Calculated properties

rhombohedral BZO (BaZrO3) in R-3c, rhombohedral, (10-10) slab, film 3.4 angstroms in thickness by rigid-ion Morse (force field) (remark: doubtful) -> surface energy 2.0 J/m2